Calculated properties

KRhO₂ (space group P3̄m1, trigonal); HSE06; calculated smallest direct gap: 3.602 eV
Hg3WN4 (space group I-42m); HSE06; calculated smallest direct gap: 1.538 eV